At the r2SCAN level, Mn6FeCo5 in Immm shows a magnetic moment of 1.92 μB/atom. At the r²SCAN+rVV10 level, Ag2CdSiS4 in Pc shows a magnetic moment of 0.00 μB/atom. At the r2SCAN level, Ti3ZnC2 in P63/mmc shows a magnetic moment of 0.00 μB/atom. At the r²SCAN+rVV10 level, monoclinic GaTe shows a magnetic moment of 0.00 μB/atom. According to r2SCAN, CdIn4Sb4S in Imm2 has a magnetic moment of 0.00 μB/atom. According to r2SCAN, WAl in P4/nmm has a magnetic moment of 0.00 μB/atom. At the r2SCAN level, ZrAgIn2 in P4/mmm shows a magnetic moment of 0.00 μB/atom. At the r²SCAN+rVV10 level, Ca5Y3Se8 in R-3m shows a magnetic moment of 0.00 μB/atom. At the r2SCAN level, Nb4Mo3Ru in Pmmm shows a magnetic moment of 0.00 μB/atom. According to r2SCAN, Hf2AlSi2 in P4/mbm has a magnetic moment of 0.00 μB/atom. At the HSE06 level, Cu3PSe3S in Cm shows a magnetic moment of 0.00 μB/atom. According to r2SCAN, HoMoB4 in Pbam (remark: 4f moments left out) has a magnetic moment of 0.00 μB/atom.